* LaMnFeGe2 (I-4m2), (100) surface, 6.2 Å film: DFT-PBE net magnetic moment 0.86 μB per atom
* Ta2MoCo (Fm-3m): DFT-PBE net magnetic moment 0.22 μB per atom
* LaMnAs(100) surface (P4/nmm), 4.0 Å film: DFT-PBE net magnetic moment 0.31 μB per atom
* CaMnBi2 (P4/nmm): DFT (LDA) (remark: not the ground state) net magnetic moment 1.02 μB per atom
* vanadium(IV) fluoride (P2_1/c), atomically thin sheet, 1 layer: PBE+D3(BJ) net magnetic moment 0.20 μB per atom
* Ti2ZrRuO8 (Immm): DFT-PBE net magnetic moment 0.17 μB per atom
* iron(II) metasilicate (C2/c): DFT-PBE net magnetic moment 0.80 μB per atom
* HfVS4 (P2/c), sheet, 1 layer: PBE+D3(BJ) net magnetic moment 0.17 μB per atom
* CoAgCu2 (P4/mmm), (110) surface, 7.6 Å film: DFT-PBE net magnetic moment 0.41 μB per atom
* NiClBr (R3m): PBE+D2 net magnetic moment 0.67 μB per atom
* HfMoWTiO8 (Pmmm): DFT-PBEsol net magnetic moment 0.19 μB per atom
* beta-manganese monoboride: DFT (LDA) net magnetic moment 0.85 μB per atom [observed: saturation moment per atom = 0.96 μB (extrapolated to 0 K)]
* L12 FePd3 (Pm-3m): DFT (r2SCAN) net magnetic moment 1.10 μB per atom [observed: saturation moment per atom = 1 μB (Cu3Au type, approximate value)]
* MnNiSe2 (R3m): rev-vdW-DF2 net magnetic moment 0.80 μB per atom
* Mn2AlSb (P2_1): DFT-PBE net magnetic moment 1.05 μB per atom
* Fe2CoNi (Pmmm): DFT-PBE net magnetic moment 1.84 μB per atom